DFT results

We ran hybrid DFT (HSE06) on Mn on a lattice site (11-fold site) in omega-phase Ti (1 in 36) and found that its substitution energy E_sub is 1.67 eV. We ran DFT (r2SCAN) on Ca-site Pd in K2NiF4-type Ca2SiO4 (1 in 10) and found that its substitution energy E_sub is 7.50 eV. We ran DFT (r2SCAN) on Te-site I (site 1 of 3) in a sheet of Ta2Te3 (1 in 18) and found that its substitution energy E_sub is 0.42 eV. When Hg substituting for Ga (5-fold site) in Ba2Zn4Ga3Ge (C222) (1 in 9) is calculated with DFT (r2SCAN) (remark: doubtful), the substitution energy E_sub is 0.06 eV. When Hg substituting for Cd in chalcopyrite CdSiAs2 (I-42d) (1 in 10) is calculated with hybrid DFT (HSE06) (remark: doubtful: it includes the strain energy of another functional's geometry), the substitution energy E_sub is 0.53 eV. When Al-site Ga (5-fold site) in Ba2In5Al3 (C222, #21) (1 in 9) is calculated with MACE-MPA-0 (machine-learned potential), the substitution energy E_sub is -0.31 eV. When Te-site P (8-fold site) in Y7Co2Te2 (Imm2, #44) (1 in 6) is calculated with DFT (r2SCAN), the substitution energy E_sub is 0.13 eV. When Zr-site Hf in ZrTe3 (P2_1/m, #11) (1 in 8) is calculated with vdW-DF2, the substitution energy E_sub is 0.41 eV. When Ge-site Sb (site 1 of 11) in SnGe11 (Pm, #6) (1 in 44) is calculated with DFT (r2SCAN) (remark: doubtful), the substitution energy E_sub is 0.66 eV. We ran vdW-DF2 on Rh-site Ag (9-fold site) in ZrRhSn (P-62c, #190) (1 in 12) (remark: doubtful: it includes the strain energy of another functional's geometry) and found that its substitution energy E_sub is 2.25 eV. We ran DFT (PBEsol) on La-site Hf in La2ZnTiO6 (P2_1/c, #14) (1 in 8) (remark: doubtful: two programs disagree under PBEsol) and found that its substitution energy E_sub is 2.12 eV. When Co-site Sb in L12 VCo3 (1 in 24) is calculated with PET-OMat-S (machine-learned potential), the substitution energy E_sub is 0.89 eV.